| Compound | Symmetry | Case | Functional | Remark | Result |
|---|---|---|---|---|---|
| w-Al₀.₆₇Sc₀.₃₃N:Ga with Ga at 16.7% of cation sites | - | (0001) thin film under -2% biaxial strain, one quasirandom Al₂₄Sc₁₆Ga₈N₄₈ supercell | DFT (PBEsol) | not checked against measurements | ε⊥^S (static, E ⊥ c) 10.09; static relative permittivity εr along c at constant strain 12.44 |
| a C vacancy near the interface of SiO2 on the polar faces of 4H-SiC | - | 3.1 Å into the 4H-SiC from interface 2, the C face, (000-1), of 4H-SiC against SiO2, at a site bonded to 4 Si | hybrid DFT (HSE06) | one site in one model | net spin magnetic moment in charge state +1 1 Bohr magnetons; nearest Si–Si spacing across the vacancy for q = +1 3.03 Å; largest Hirshfeld-projected spin on any one atom, an Si atom, charge state +1 0.44 Bohr magnetons |
| CH₃CH₂C* → CH₃CHC* + H* step on ruthenium/silicon-terminated CsCl-type RuSi(110) | - | - | optB88-vdW//rev-vdW-DF2 | the same calculation in rev-vdW-DF2 missed its lab check | intrinsic activation energy of the surface step, from the adsorbed reactant 0.45 eV |
| formation of [SnF₄(OH)₂]²⁻ from [SnF₃(OH)₃]²⁻ and HF in aqueous solution with release of H₂O | - | - | ωB97M-V/SMD//B3LYP-D4 with no outer waters | not checked against measurements, and ωB97M-V/SMD's mean absolute error on binding constants is 8.1 log units | decimal logarithm of the equilibrium constant K at 25 °C 9.4; ΔG°_rxn(25 °C) -53.5 kJ mol⁻¹ |
| alpha-GaN | - | interstitial N (Nᵢ), charge +1, spin 1, about Cs symmetry, nucleus: Ga with 4 N at 1.90 to 1.96 Å, 1.96 Å from the atom with the most spin | hybrid DFT (HSE06) | the isotropic part lacks core polarization | Fermi contact term for ⁶⁹Ga 50.5 MHz; ⁶⁹Ga anisotropic hyperfine parameter b (A∥ = a + 2b) 11.5 MHz |
| Lu5Ir2 | C2/c | r2SCAN structure, axes b < c < a | hybrid DFT (HSE06) | - | ρ0λ from the directionally averaged conductivity in the constant-mean-free-path approximation 34.4 ×10⁻¹⁶ Ω m² |
| Ga-substituted AlN in the zinc blende structure, with a Ga cation site fraction of 16.7% | - | zero external stress, random alloy modelled by one Al₄₀Ga₈N₄₈ SQS | HSE06 on r²SCAN+rVV10 geometries | this method missed its lab check | calculated band gap Eg (counting any defect levels) 4.52 eV |
| the aqueous cleavage of the Si-Br bond of SiH2(SiH3)-Br (a cluster model of silicon after a halogen's etch) by water (helped by HF) | - | 3 further explicit waters, etchant at 1 mol/L, associative path | ωB97M-V/SMD//B3LYP-D4 | this method missed its lab check | relative electronic energy of the pre-reactive complex (separated reactants set to zero) -26.7 kJ mol⁻¹; electronic energy of the intermediate (IM, adduct) relative to the separated-reactant asymptote -44.6 kJ mol⁻¹; second-transition-state electronic energy ΔE measured from the isolated reactants (Si–Br bond scission accompanied by 2 H transfers) -32.1 kJ mol⁻¹; electronic energy of the product complex relative to the isolated reactants -59.6 kJ mol⁻¹ |
| splitting of cyclo[CH(O)CHCH₂CH₂CHCH] into cyclohexa-1,3-diene and atomic oxygen on rhodium (211) (all species adsorbed) | - | chd: 1,3-cyclohexadiene | harmonic transition-state theory on rev-vdW-DF2 | this method missed its lab check on barriers | log₁₀ of the forward rate constant kf (s⁻¹) at 200 °C 8.4; log₁₀ of the forward rate constant kf (s⁻¹) at 300 °C 9.2; log₁₀ of the forward rate constant kf (s⁻¹) at 400 °C 9.8; log10 of the site-normalized backward rate constant in s⁻¹ at unit coverages, 300 °C -4.0 |
| Pca2₁ ZrO₂ with Gd on 12.5% and Ta on 12.5% of the cation sites | - | fully relaxed, one Zr₂₄Gd₄Ta₄O₆₄ SQS, uniform switching through the tetragonal P4_2/nmc structure | r²SCAN+rVV10 | - | average displacement of the anions with respect to the cations 0.565 Å; average effective charge carried by an anion during switching -1.97 e |
| 2H-AlN | - | Al-site Zr (Zr_Al), charge state +1 | DFT (r2SCAN) | - | off-center displacement of Zr 0.08 Å |
| reaction H2* → 2 H* on Si-terminated tetragonal MoSi2(112) precovered with 12.1 Si per nm² | - | A = 1.24 nm² | rev-vdW-DF2 | this method missed its lab check on clean surfaces' barriers; the surface itself rearranges; the layer rearranges into a lower form than its reference | intrinsic activation energy of the surface step, from the adsorbed reactant 0.71 eV; reverse activation energy relative to the separately adsorbed products 1.80 eV; transition-state energy referenced to the vapor-phase reactant 0.63 eV |
| cyclo-CH(O)CH₂CHCHCHCHCH₂CH_ads at the Cu(111) surface | - | - | optB88-vdW//rev-vdW-DF2 | the same calculation in rev-vdW-DF2 missed its lab check | formation energy relative to H₂O(g), CH₄(g) and H₂(g) 9.11 eV |
| solid Ga(NMe3)H3 | - | molecular crystal, space group R3 | rev-vdW-DF2 | this method missed its lab check on differences between like compounds; melting and decomposition are ignored; this method overstates metal-organics' vapor pressures, on average over tenfold; this functional's sublimation energies depend on the pseudopotentials | decadic logarithm of the saturation pressure p_sat in Pa at -50 °C -0.7; decadic logarithm of the saturation pressure p_sat in Pa at 0 °C 1.9; decadic logarithm of the saturation pressure p_sat in Pa at 25 °C 2.9; decadic logarithm of the saturation pressure p_sat in Pa at 50 °C 3.7; T_sub(P_vap = 1 Torr) 278 K |
| aqueous half-reaction [RuO2(OH)(H2O)2]⁺ + H2O + 2 e⁻ ⇌ [Ru(OH)5(H2O)]⁻ | - | - | r²SCAN-D4/SMD//B3LYP-D4 with no outer waters and a literature proton hydration energy | the same calculation in ωB97M-V/SMD missed its lab check; the method's mean absolute error on like measurements is 0.26 V; a closed shell was kept, though an open one is lower | standard-state reduction potential referenced to SHE 0.64 V |
| amorphous InGaZnO4 | - | O atom (bonded to 1 In, 1 Ga and 1 Zn; 1.87 Å from the defect) at interstitial H (charge -1; as a hydroxyl; nearest metals Ga at 2.4 Å, In at 2.6 Å, Ga at 2.7 Å, Zn at 2.8 Å and In at 3.3 Å) | DFT (r2SCAN) | not checked against measurements; a learned potential made the glass; it may ionize in a larger cell; metals trap two of the electrons, and in HSE06 such forms are almost never as stable as charge +1; without the cell's charged background, about 0.2 eV higher per unit of positive charge; with the core hole its sign may differ | O 1s XPS binding energy shift (initial-state approximation) referenced to the mean of all O sites in the defect-free film 0.15 eV; initial-state oxygen 1s core-electron binding energy minus that of the same atom without the defect 0.27 eV |
| gas-phase reaction AlMe2(OiPr) + HF → AlMe2F + iPrOH | - | - | r²SCAN-D4//PBE0-D3(BJ) | not checked against measurements | enthalpy of reaction at 298 K -52.2 kJ mol⁻¹ |
| amorphous In-Ga-Zn oxide (In:Ga:Zn = 5:1:3) | - | O atom (bonded to 3 In and 1 Ga; 2.84 Å from the defect) at an O vacancy (charge +2; the missing O was bonded to 1 In, 1 Ga and 2 Zn; nearest metals Zn at 2.0 Å, Zn at 2.3 Å, In at 2.6 Å, Ga at 2.9 Å and Ga at 3.2 Å) | HSE06 on r²SCAN geometries | such values missed their lab check; a learned potential made the glass; includes a lasting rearrangement of the glass; the sign means little, as η is near 1 | electric quadrupole coupling constant C_Q of the O-17 nucleus 2.64 MHz |
| perovskite SrTiO3 with 1 Zr for Ti in 4 formula units | - | (001) film clamped to the lattice of SrRuO3, space group P4, pseudocubic axes a ≤ b, single domain at 0 K and fixed strain | r²SCAN+rVV10 with PBEsol's Born charges and ε∞ | this method missed its lab check; functionals give different space groups; for one orientation of the dopants; the cell is polar, so this may be a frozen ferroelectric's response; omits the quantum motion that keeps real SrTiO3 non-polar | effective out-of-plane k value over ±1 MV/cm 42.4; change in out-of-plane polarization from 0 to 1 MV/cm, for the stiffer sign of the field 3.46 μC cm⁻²; stored energy density at an out-of-plane field of 1 MV/cm in the stiffer direction 1.70 J/cm³ |
| diamond (C) | - | Hf on a lattice site (Hf_C), charge 0, atom: C with 4 C at 1.53 to 1.59 Å and 1 Hf at 2.59 Å, 2.6 Å from the defect | PBEsol ΔSCF on r²SCAN geometries | such values missed their lab check | C 1s core-electron binding energy shift (ΔCEBE) relative to the pristine lattice 0.51 eV |
| tetragonal ZrO₂ | - | Zr-site Ir (Ir_Zr) | DD-RSH-CAM | - | full width at half maximum of the emission band at 300 K for hole capture at charge -1 0.68 eV |
| gaseous MoClI3 | - | - | PW6B95-D3(BJ)//ωB97X-D3(BJ) | the singlet is spin-contaminated, so the true gap may be twice this | energy of the singlet state with respect to the triplet state 30.8 kJ mol⁻¹ |
| gas-phase dissociative ionization e⁻ + RuCpCl(CO)2 → RuCpCl(CO)⁺ + CO + 2 e⁻ | - | - | ωB97M-V//ωB97X-D3(BJ) | not checked against measurements | thermodynamic threshold energy at 0 K 9.31 eV |
| gaseous CFBr | - | name: bromofluoromethylene | r²SCAN-D4//ωB97X-D3(BJ) | - | adiabatic ionisation potential (AIP) 9.59 eV |